Computed values

* sapphire (alumina), complex of N substituting for O and an O monovacancy, lowest-energy structure taken separately for each charge: DD-r2SCAN (remark: not checked against measurements) relaxation volume (charge -1, Fermi level at the valence band top) 1.8 Å³, relaxation volume (charge -1, Fermi level at the conduction band bottom) -6.3 Å³, slope of the formation energy with tensile biaxial strain in the (001) plane (charge -1, Fermi level at the valence band top) -132 meV/%, slope of the formation energy with tensile strain under uniaxial stress along [100] (charge -1, Fermi level at the valence band top, minimum over orientations) -76 meV/%, slope of the formation energy with tensile strain under uniaxial stress along [100] (charge -1, Fermi level at the valence band top, maximum over orientations) -16 meV/%
* L12 scandium trialuminide, Mg substituting for Sc: r2SCAN meta-GGA (remark: not checked against measurements) relaxation volume 1.2 Å³, slope of the formation energy with tensile biaxial strain in the (001) plane -11 meV/%, slope of the formation energy with tensile strain under uniaxial stress along [100] -5 meV/%
* tetragonal germanium dioxide, complex of F substituting for O and an O monovacancy, most stable configuration on the diffusion path: r2SCAN meta-GGA (remark: a rival form or path lies close; not checked against measurements) relaxation volume (charge +1, Fermi level at the valence band top) -1.1 Å³, relaxation volume (charge +1, Fermi level at the conduction band bottom) 7.1 Å³
* monoclinic hafnium oxide, complex of N substituting for O and an O monovacancy, lowest-energy structure taken separately for each charge: r2SCAN meta-GGA (remark: not checked against measurements) relaxation volume (charge -1, Fermi level at the valence band top) 1.4 Å³, relaxation volume (charge -1, Fermi level at the conduction band bottom) 0.5 Å³, slope of the formation energy with tensile biaxial strain in the (001) plane (charge -1, Fermi level at the valence band top) -38 meV/%, slope of the formation energy with tensile strain under uniaxial stress along [100] (charge -1, Fermi level at the valence band top) -55 meV/%